With MACE-MPA-0 (machine-learned potential), we obtain for Ca2RuNbO6 (space group P4/mmm) (remark: without LO-TO splitting) a highest Γ-point phonon frequency of 687 1/cm. With GGA-PBE, we obtain for YNbO4 (space group P21/c) (+2.4% uniaxial strain along [001]) a distance from niobium to the furthest atom in its first coordination sphere of 2.078 angstrom and an average strain perpendicular to the loading direction of -0.789 %. Calculations on thortveitite-type magnesium diarsenate (+2% uniaxial strain along [100], other dimensions held) with WC (remark: doubtful) yield a hole effective mass (harmonic mean over directions) of 2.529 mₑ. With EAM (force field), we obtain for NiCu5 (space group C2/m) (-2.25% biaxial strain in the (001) plane) a cell volume per atom of 11.4 Å3/atom.